DFT results

Bi11 Ca1 Cu12 Gd1 S36 Sr11 (Pm, No. 6) by r²SCAN -> calculated band gap 1.61 eV
N2 Nb1 Ta1 (P$\bar{6}$m2, No. 187) by r²SCAN -> calculated band gap 0.00 eV
MgScO(BO3) (Pnma) by HSE -> calculated band gap 6.44 eV
As1 Bi1 Se3 (Pnma, No. 62) by HSE06+D3 -> calculated band gap 1.06 eV